Calculations on the (001) surface of SiGe (C2/m) (13.4 Å film, hydrogen-capped) with GGA-PBEsol (remark: doubtful: the cell's symmetry or starting geometry may have kept it from a lower structure) yield a distance between the film's outermost nuclei other than H of 12.02 Å.
With r²SCAN, we obtain for ordered Sn₀.₂₅Ge₀.₇₅ (1 1 0) (Imm2, #44) (d_slab = 11.9 Å, hydrogen termination) a distance between the film's outermost nuclei other than H of 11.49 Å and a shortest distance between two atoms other than H of 2.467 Å.
With GGA-PBEsol, we obtain for ordered Si₀.₅Sn₀.₅ (1 1 0) (P4₃22, #95) (d_slab = 8.5 Å, hydrogen termination) a distance between the film's outermost nuclei other than H of 6.728 Å and a shortest distance between two atoms other than H of 2.364 Å.
Calculations on germanium (1 0 0) (P4₂/mnm, #136) (d_slab = 11.2 Å, hydrogen termination) with HSE yield a distance between the film's outermost nuclei other than H of 10.10 Å and a shortest distance between two atoms other than H of 2.431 Å.
Calculations on the (100) surface of GeSi3 (P-4m2) (5.8 Å film, hydrogen-capped) with HSE yield a distance between the film's outermost nuclei other than H of 3.875 Å and a shortest distance between two atoms other than H of 2.346 Å.
Calculations on the (110) surface of Si (Ia-3) (9.3 Å film, hydrogen-capped) with GGA-PBEsol yield a distance between the film's outermost nuclei other than H of 9.064 Å and a shortest distance between two atoms other than H of 2.315 Å.
With HSE, we obtain for ordered Ge₀.₇₅Si₀.₂₅ (0 1 0) (Pmc2₁, #26) (d_slab = 6.9 Å, hydrogen termination) a distance between the film's outermost nuclei other than H of 4.463 Å and a shortest distance between two atoms other than H of 2.391 Å.